Calculated properties

Zr4TiCrN6 in P3m1, C substituting for N (site 3 of 6), 1 in 24 by GGA-PBEsol → lattice constant a 3.161 Å, lattice constant c 15.01 Å, mean distance from the doped site to its 6 nearest neighbours 2.257 Å, change in volume per atom 0.355 %
SrFe2P4 in I4/mmm by r2SCAN+rVV10 → density of states within about 0.4 eV of the Fermi level 0.526 states/eV per atom
Ba2Pt in R-3m, (11-20) surface, 9.0 Å film by r²SCAN → surface energy 0.5 J/m²
CeCo3B2 in P6/mmm, neutral vacancy on the cerium sublattice, supercell size: 36 atoms, reference: pure elements by MACE-MPA-0 (machine-learned potential) (remark: doubtful) → formation energy 2.7 eV
KLiTlSb in R3m, (11-20) surface, 4.7 Å film by HSE → theoretical smallest direct gap 1.342 eV
(11-20)-oriented CaAuP surface in P63/mmc, 6.3 Å slab by GGA-PBEsol (remark: doubtful: the gap is so narrow that the bands may be crossed or inverted) → theoretical band gap 0.0 eV
MnIn2S2Se2 in C2 by r²SCAN → lattice constant a 8.053 Å, lattice constant b 11.39 Å, lattice constant c 5.703 Å
Bi2MoO6 in P42/mnm, phosphorus incorporated on the bismuth sublattice, sublattice concentration 1/8 by HISS → theoretical widest gap near the Fermi level 2.201 eV, theoretical gap between filled and empty levels 2.201 eV [expt.: undoped Bi2MoO6 (γ, Pca21): optical gap = 2.84 eV (powder, direct-gap Kubelka-Munk plot, 16 nm crystallites, diffuse reflectance)]
NiCuZnAl in F-43m by GGA-PBEsol → elastic constant C44 112.5 GPa, Poisson's ratio (Hill average) 0.346
WMn2Si in Cmmm by HSEsol → volume 12 Å³ per atom
Lu5ScIrO12 in P1 by MACE-MPA-0+D3(BJ) (machine-learned potential) → transverse speed of sound in a polycrystal 2.719 km/s, elastic Debye temperature 391.1 K
FeIr4Rh3 in C2/m by GGA-PBEsol (remark: without LO-TO splitting) → highest zone-center phonon frequency 248 cm⁻¹
(10-10)-oriented Mg5Y surface in R32, 6.4 Å slab by HSE → work function 3.6 eV
Ca3SiO in Pm-3m, phosphorus incorporated on the silicon sublattice, sublattice concentration 1/7 by BEEF-vdW → theoretical gap between filled and empty levels 0.000 eV
(100)-oriented FeNi4Al surface in C2/m, 15.2 Å slab by PBEsol+DMFT → largest lasting moment of a d shell in the paramagnet 2.221 μB, largest instantaneous moment of a d shell 2.557 μB
In7GaP7Sb in Cm, neutral antisite indium on the phosphorus sublattice (site 1 of 7), supercell size: 32 atoms, reference: pure elements by DFT-LDA (remark: doubtful: it includes the strain energy of another functional's geometry) → formation energy 1.7 eV
SrCuF4 in I4/mcm, neutral vacancy on the strontium sublattice, supercell size: 24 atoms, reference: pure elements by r²SCAN → formation energy 12.0 eV
(100)-oriented SrInP surface in P4/nmm, 6.4 Å slab by r²SCAN → density of states within about 0.2 eV of the Fermi level 0.294 states/eV per atom
GaAlBAs3 in Cm by GGA-PBEsol → longitudinal speed of sound in a polycrystal 5.783 km/s, transverse speed of sound in a polycrystal 3.395 km/s, elastic Debye temperature 417.3 K
MgPdGa in P-6m2, neutral antisite gallium on the palladium sublattice, supercell size: 36 atoms, reference: pure elements by HSE (remark: doubtful: it includes the strain energy of another functional's geometry) → formation energy 1.6 eV
TaTi2SnSe8 in P3m1, bismuth incorporated on the titanium sublattice (site 2 of 2), 25% Bi-doped by HSE06+D3(BJ) → density of states within about 0.4 eV of the Fermi level 0.241 states/eV per atom
Zr2Sn3S5Se5 in Cm, two-dimensional crystal, 2 monolayers by DFT-LDA → density of states within about 0.2 eV of the Fermi level 0.155 states/eV per atom
Sn2OF5 in C2/m, S substituting for O, 1 in 4 by r2SCAN+rVV10 (remark: doubtful: it includes the strain energy of another functional's geometry) → substitution energy 3.2 eV
Pb8S3SeTe4 in R-3m, neutral lithium at an interstitial site, 32-atom supercell by HSE → theoretical widest gap near the Fermi level 0.829 eV, theoretical gap between filled and empty levels 0.000 eV
Fe3PtPdNi3 in P4mm, Co substituting for Pd, 1 in 4 by HSE (remark: doubtful: it includes the strain energy of another functional's geometry) → substitution energy 0.3 eV
TiNb6Ga in Amm2, hafnium incorporated on the titanium sublattice, sublattice concentration 1/4 by HSE → substitution energy 0.2 eV
(100)-oriented orthorhombic EuCoO3 surface, 10.6 Å slab by HSE → net magnetic moment 1.4 μB per atom
V7Co in Im-3m, zirconium incorporated on the vanadium sublattice (next to 8 V), sublattice concentration 1/28 by GGA-PBEsol → density of states within about 0.4 eV of the Fermi level 1.304 states/eV per atom
Ti2NbC in C2/m, (010) surface, 10.6 Å film by GGA-PBEsol → density of states within about 0.2 eV of the Fermi level 0.955 states/eV per atom
AgTlS in Pnma, neutral native thallium interstitial, supercell size: 24 atoms, reference: pure elements by SevenNet-l3i5 (machine-learned potential) → formation energy 1.0 eV
Ta4Al2CN in P-3m1, neutral oxygen at an interstitial site, 32-atom supercell by GGA-PBEsol → density of states within about 0.4 eV of the Fermi level 0.319 states/eV per atom
Rb2CdGe in Cmcm, P substituting for Ge, 1 in 8 by SG4 (remark: doubtful: it includes the strain energy of another functional's geometry) → substitution energy -0.5 eV